{"formula": "NH3* → NH2* + H*, Ru(0001), 1.9 Me-amd nm⁻² precoverage", "case": "1.59 nm² cell, Me-amd: N,N'-dimethylacetamidinate", "xc": "harmonic transition-state theory on optB88-vdW//rev-vdW-DF2", "remark": "the same calculation in rev-vdW-DF2 missed its lab check on clean surfaces' barriers; any barrier to entering the layer is left out", "log10 of the reaction probability per collision from the gas (300 °C, if the layer doesn't block it)": -4.8}